DFT results

Q: What does transition-state theory on HSE06-D3(BJ)//r2SCAN+rVV10 give for the reaction OH* + CF3COOH → O2CCF3* + H2O on a-SiO2 (4.1 OH/nm²) (1.45 nm² cell, gas at 10 Pa) (remark: not checked against measurements; one patch of a glass that a learned potential made; the slab has a lower form)?
A: The Arrhenius activation energy for desorption of the gaseous product at 250 °C is 0.53 eV and the log10 of the rate coefficient for desorption of the gaseous product in s⁻¹ at 250 °C is 10.6.

Q: What does HSE06 on r2SCAN+rVV10 geometries give for ZrO2 in the tetragonal P42/nmc structure with Y replacing 6.25% of the cations, charge-balanced by vacancies on 1.56% of the O sites (clamped to the polar phase's (001) plane at -3% biaxial strain, in its own lowest orientation, one quasi-random Zr30Y2O63 cell) (remark: not checked against measurements)?
A: The highest occupied level relative to that of the polar Pca2_1 film, aligned at the anions is -0.07 eV and the anion-aligned conduction band edge, with the polar Pca21 film's conduction band edge as zero is 0.52 eV.